DFT results

Calculations on FeMn (Cmmm) with PBEsol+DMFT yield a largest lasting moment of a d shell in the paramagnet of 0.775 μB, a largest instantaneous moment of a d shell of 2.198 μB and a mass enhancement of the quasiparticles of 1.946.

Calculations on V3CP (Cmcm) (-1% isotropic strain within the (001) plane) with PET-OMat-S (machine-learned potential) yield a volume of 11 Å³ per atom.

Calculations on CdLa2S4 (Fd-3m) with PBEsol (remark: without LO-TO splitting) yield a highest zone-center phonon frequency of 300 cm⁻¹.

With r2SCAN, we obtain for Sn2AuNi3 (P6/mmm) (remark: doubtful) a density of states within about 0.2 eV of the Fermi level of 0.577 states/eV per atom.

Calculations on ordered Hf0.5Ti2.5C2 (P3m1) with PBEsol yield a formation energy of -0.8 eV per atom.

With QSGW, we obtain for GaSF (P3m1) (at 0.5 gigapascals) a calculated smallest direct gap of 6.165 eV.

Calculations on MnTe2 (R-3m) (-0.8% biaxial strain in the (0001) plane) with rev-vdW-DF2 yield a density of states within about 0.2 eV of the Fermi level of 0.719 states/eV per atom, a spin polarisation near the Fermi level of -20.11 %, a largest spin moment on one atom of 2.871 μB, an energy relative to the unstrained cell of 0.622 meV/atom and a mean in-plane stress, positive in tension of -0.453 GPa. Experimentally, unstrained MnTe2 (cubic, Pa-3) has an ordered moment of 5 μB (for Mn, 4.2 K).

With BLYP, we obtain for WCrO4 (P-1) a calculated band gap of 0.0 eV.

Calculations on Rh5Mn (P4/mmm) with r2SCAN yield a net magnetic moment of 0.0 μB per atom.

With PET-MAD-S 1.6 (machine-learned potential), we obtain for ZrAgSn (P-62m) (on the lattice of ZrAgAl) an elastic constant C44 of 61.43 GPa, a Poisson's ratio (Hill average) of 0.402, a longitudinal speed of sound in a polycrystal of 5.001 km/s, a transverse speed of sound in a polycrystal of 2.022 km/s and an elastic Debye temperature of 256.9 K.

With PBEsol, we obtain for ordered Nb3In0.5Ga0.5 (Pm-3) (uniaxial strain ∥ [111]: -1.2%) a volume of 17 Å³ per atom.

Calculations on RhRbS2 (R3m) with PET-OMAD-S (machine-learned potential) yield a volume of 21 Å³ per atom.